First-principles data

According to DFT-PBEsol, Cu substituting for Co in CoPt3 [Pm-3m] (1 in 8) has a lattice parameter a of 3.832 Å, a doped-site bond distance d$_{avg}$, averaged over the 12 nearest neighbours of 2.722 Å and a volume change per atom of 0.140 %.

According to DFT-r2SCAN, the (001) NiPtSi surface [P4/nmm] (d$_{slab}$ = 12.0 Å) has a vacuum work function of 4.82 eV.

According to DFT-PBEsol, the (001) surface of BaSrGe3 [Cmcm] (4.2 Å film) has a density of states within about 0.2 eV of the Fermi energy of 0.600 states/eV per atom.

At the DFT-PBEsol level, a Cd substitutional on Zn in TiZnSiO$_{5}$ [Cc] (1 out of 4) shows an energy of substitution of 0.63 eV.

According to DFT-r2SCAN, neutral antisite Ru on the Mg sublattice in RuMgO$_{4}$ [Pnc2] (supercell of 24 atoms) has an average displacement of first-nearest-neighbor atoms away from the defect site of -0.109 Å and a largest host-atom relaxation distance of 0.149 Å.

At the SevenNet-0 (machine-learned potential) level, InNbHfC [P$\bar{3}$m1] shows a cell volume per atom of 17.0 Å³ per atom.

According to DFT-HSE06, a Hg substitutional on Zn in MoZnO$_{4}$ [P2/c] (1 out of 4) (remark: doubtful: it relaxed to a cell whose proportions differ from the given one's by over 8%) has a theoretical max. energy gap near E$_{F}$ of 3.448 eV and a theoretical HOMO-LUMO gap of 3.448 eV. In experiments on undoped MoZnO4 (wolframite, P2/c), the band gap is 3.22 eV.

At the rMS-RPBEl level, a Cl substitutional on O in CoCsC$_{4}$O$_{4}$ [I$\bar{4}$] (1 out of 16) shows a theoretical max. energy gap near E$_{F}$ of 1.316 eV and a theoretical HOMO-LUMO gap of 1.316 eV.

At the DFT-PBEsol level, PtMg$_{2}$SrGe [I4mm] shows a density of states within about 0.4 eV of the Fermi energy of 0.467 states/eV per atom.

According to DFT-r2SCAN, neutral antisite Si on the Sn sublattice in SnSi$_{5}$ [Cmc2$_{1}$] (supercell of 36 atoms) has a density of states within about 0.4 eV of the Fermi energy of 0.042 states/eV per atom.

At the rev-vdW-DF2 level, HfP$_{2}$O$_{6}$Cl$_{2}$ [P$\bar{3}$m1] (remark: doubtful: two programs disagree under rev-vdW-DF2) shows a m$_{h}$* (harmonic average over directions) of 4.891 m_0.

According to DFT-r2SCAN, orthorhombic VSmO$_{3}$ has a magnetic moment of 1.40 μB/atom.

According to DFT-r2SCAN, eta2-AlCu [C2/m] has a lattice parameter a of 11.98 Å, a cell parameter along the b axis of 4.062 Å and a unit cell dimension c of 6.859 Å.

According to BEEF-vdW, ScCo2In [P4/mmm] has a density of states within about 0.4 eV of the Fermi energy of 0.516 states/eV per atom.

According to rVV10, Ti$_{2}$SbTe$_{2}$ [R$\bar{3}$m] has a density of states within about 0.4 eV of the Fermi energy of 0.880 states/eV per atom.

According to DFT-HSE06, a Pd substitutional on Pt (site 1 of 2) in D024 Pt$_{3}$Ti [P6$_{3}$/mmc] (1 out of 24) has an energy of substitution of 0.17 eV.